Simulation summary

| compound | space group | system | functional | remark | result |
|---|---|---|---|---|---|
| amorphous Al2O3 on amorphous In3GaZn2O8 | - | Al atom (bonded to 4 O at 1.75 to 1.91 Å and 1 F at 1.87 Å; bonded to the added F; 2.2 Å into the amorphous Al2O3 from the interface) at an O vacancy with added F (charge +1; 1.8 Å into the amorphous Al2O3 from the interface) in a stack | r2SCAN ΔSCF on HSE06 geometries | atoms' shifts narrowly missed their lab check; one small model of the interface; includes a wider rearrangement of the stack; the frozen core made Al's shifts 12% off in test molecules | ΔE<sub>B</sub>(Al 2p) referenced to the average line position inside the a-Al<sub>2</sub>O<sub>3</sub> layer without the defect 0.44 eV |
| amorphous HfO<sub>2</sub>/amorphous Al<sub>2</sub>O<sub>3</sub> heterostructure | - | Al atom (bonded to 5 O at 1.78 to 1.98 Å; 6.4 Å from the defect's centre; 2.1 Å into the amorphous Al2O3 from the interface) at interstitial H (charge -1; 2.3 Å into the amorphous HfO2 from the interface) in a stack | PBEsol ΔSCF on HSE06 geometries | atoms' shifts narrowly missed their lab check; one small model of the interface; the frozen core made Al's shifts 12% off in test molecules | ΔE<sub>B</sub>(Al 2p) referenced to the average line position inside the a-Al<sub>2</sub>O<sub>3</sub> layer without the defect -0.01 eV; Al 2p initial-state shift with respect to the average binding energy in the interior of the amorphous Al<sub>2</sub>O<sub>3</sub> without the defect 0.12 eV; final-state relaxation component of the aluminum 2p photoemission shift from the average line inside the amorphous Al<sub>2</sub>O<sub>3</sub> before the defect is introduced -0.13 eV |
| amorphous Al<sub>2</sub>O<sub>3</sub>/amorphous InGaZnO<sub>4</sub> heterostructure | - | Al atom (bonded to 4 O at 1.75 to 1.99 Å; 3.8 Å from the defect's centre; 2.9 Å into the amorphous Al2O3 from the interface) at an O vacancy with added F (charge +1; 0.9 Å into the amorphous Al2O3 from the interface) in a stack | HSE06 ΔSCF | atoms' shifts narrowly missed their lab check; one small model of the interface; includes a wider rearrangement of the stack; atoms move off their sites; the frozen core made Al's shifts 12% off in test molecules | Al 2p core-level shift relative to the same atom in the defect-free structure 1.10 eV |
| 4H-SiC(0001) with an overlayer of Al<sub>2</sub>O<sub>3</sub> | - | Al atom (bonded to 1 O at 1.79 Å, 1 C at 1.99 Å and 2 Al at 2.57 to 2.59 Å; 1.2 Å from the defect's centre; 1.2 Å into the amorphous Al2O3 from the interface at the C face (000-1) of 4H-SiC) at an O vacancy (charge -1; spin moment 1 μB; 1.8 Å into the amorphous Al2O3 from the interface at the C face (000-1) of 4H-SiC) in a stack | PBEsol ΔSCF on HSE06 geometries | atoms' shifts narrowly missed their lab check; one small model of the interface; the mean of any spin-split line; the frozen core made Al's shifts 12% off in test molecules | Al 2p core-level shift relative to the same atom in the defect-free structure -1.75 eV |
| amorphous Al2O3 between TiN(001) electrodes with 5.2 more O per nm² | - | Al atom (bonded to 3 O at 1.75 to 1.86 Å and 1 N at 1.83 Å; bonded to the added N; 2.9 Å into the amorphous Al2O3 from the electrode's outer plane) at N on O's site (1.9 Å into the amorphous Al2O3 from the electrode's outer plane) in a stack | LAK ΔSCF on r2SCAN geometries | atoms' shifts narrowly missed their lab check; one small model of the interface; the stack has a lower, rebuilt form; the shift's zero is unsure by a few tenths of an eV; the frozen core made Al's shifts 12% off in test molecules | Al 2p binding energy minus its average over sites 3 to 5.5 Å from the metal in amorphous Al<sub>2</sub>O<sub>3</sub> without the defect -0.87 eV |
| amorphous Al<sub>2</sub>O<sub>3</sub>/amorphous SiO<sub>2</sub> heterostructure | - | Al atom (bonded to 3 O at 1.74 to 1.89 Å and 1 Al at 2.67 Å; 1.4 Å from the defect's centre; at the interface) at an O vacancy (charge 0; 0.5 Å into the amorphous Al2O3 from the interface) in a stack | r2SCAN ΔSCF on HSE06 geometries | atoms' shifts narrowly missed their lab check; one small model of the interface; the frozen core made Al's shifts 12% off in test molecules | Al 2p core-level shift relative to the same atom in the defect-free structure -0.59 eV |
| Al<sub>0.25</sub>Ga<sub>0.75</sub>N capped with Si<sub>3</sub>N<sub>4</sub> on its polar surfaces | - | Al atom (bonded to 3 N at 1.85 to 1.89 Å; 2.0 Å from the defect's centre; 5.8 Å into the Al0.25Ga0.75N from the interface at the metal face (0001) of Al0.25Ga0.75N) at an N vacancy (charge +1; 5.8 Å into the Al0.25Ga0.75N from the interface at the N face (000-1) of Al0.25Ga0.75N) in a stack | PBEsol ΔSCF on HSE06 geometries | atoms' shifts narrowly missed their lab check; one small model of the interface; the frozen core made Al's shifts 12% off in test molecules | Al 2p BE shift (reference: mean line position inside defect-free Al<sub>0.25</sub>Ga<sub>0.75</sub>N) 0.56 eV; Al 2p ΔBE (initial-state part, ref. mean BE inside Al<sub>0.25</sub>Ga<sub>0.75</sub>N without the defect) 0.94 eV; screening part of ΔBE(Al 2p) vs. avg. BE inside defect-free Al<sub>0.25</sub>Ga<sub>0.75</sub>N -0.38 eV |
| (0001) GaN capped with Al<sub>2</sub>O<sub>3</sub> | - | Al atom (bonded to 1 H at 1.62 Å and 4 O at 1.86 to 1.91 Å; bonded to the added H; 4.3 Å into the amorphous Al2O3 from the interface at the Ga face (0001) of GaN) at interstitial H (charge -1; 5.2 Å into the amorphous Al2O3 from the interface at the Ga face (0001) of GaN) in a stack | HSE06 ΔSCF | atoms' shifts narrowly missed their lab check; one small model of the interface; the glass has partly ordered; atoms move off their sites; the frozen core made Al's shifts 12% off in test molecules | ΔE<sub>B</sub>(Al 2p) referenced to the average line position inside the a-Al<sub>2</sub>O<sub>3</sub> layer without the defect -1.26 eV |
| monoclinic zirconium dioxide | P2<sub>1</sub>/c | Cl-Al pair (Cl<sub>O</sub>–Al<sub>Zr</sub>), charge 0, on the O site with 3 Zr at 2.05 to 2.16 Å, atom: Al with 5 O at 1.81 to 2.03 Å and 1 Cl at 2.30 Å, part of the defect | HSE06 ΔSCF on r2SCAN geometries | such values missed their lab check, which had only other elements | Al 2p binding energy minus that of aluminum substituting for zirconium in charge state -1 -0.04 eV |
| sandwich of non-crystalline Al<sub>2</sub>O<sub>3</sub> between TaN(001) slabs (oxygen content raised by 4.8 atoms per nm²) | - | Al atom (bonded to 5 O at 1.75 to 1.99 Å; bonded to the added O; 3.8 Å into the amorphous Al2O3 from the electrode's outer plane) at interstitial O (2.0 Å into the amorphous Al2O3 from the electrode's outer plane) in a stack | LAK ΔSCF on r2SCAN geometries | atoms' shifts narrowly missed their lab check; one small model of the interface; the stack has a lower, rebuilt form; includes a wider rearrangement of the stack; atoms move off their sites; the frozen core made Al's shifts 12% off in test molecules | Al 2p core-level shift relative to the same atom in the defect-free structure -0.75 eV |